Computed values

- monoclinic AuP₂ (space group P2₁/c, #14): evGW0@r2SCAN calculated lowest direct bandgap 0.432 eV
- tetragonal InBSb₂ (space group P4̄m2, #115), +1% [100] uniaxial strain: DFT-PBEsol lowest q = 0 optical phonon frequency ν_opt (minus sign if imaginary) 22.34 cm-1
- W4TiC5 (space group P-6m2): DFT-PBEsol bulk modulus K 363 GPa
- orthorhombic AlGa₃Sc₂N₆ (space group Cmmm, #65): DFT-PBEsol hole effective mass (harmonic mean over directions) 0.371 m₀, G_Hill 145.3 GPa, aggregate Young's modulus Y (VRH) 357.0 GPa, polycrystalline Poisson's ratio ν (Hill average) 0.229, longitudinal wave velocity of the polycrystalline aggregate 8.501 km s⁻¹
- Sc2InAlN4 (space group R-3m), -1.5% biaxial strain in the (0001) plane: DFT (r2SCAN) (remark: without LO-TO splitting) highest optical phonon frequency at Γ 713 cm-1
- rhombohedral ordered Sc₀.₂₅In₀.₅Al₀.₂₅N (space group R3m, #160): rev-vdW-DF2 calculated E_gap 1.53 eV
- tetragonal CuNi₂Ta (space group I4̄m2, #119): r2SCAN+rVV10 volume per atom 12.3 Å^3/atom
- rhombohedral Zr₂CO (space group R3̄m, #166): DFT (r2SCAN) intrinsic resistivity at 300 K 17.0 μΩ-cm